First-principles data

Be in 4 nm of Ga17In19N36 | drift-diffusion with HSE06 capture coefficients and radiative matrix elements, and fixed Auger coefficients | internal quantum efficiency η_int at J = 1000 A·cm⁻² 0.973 %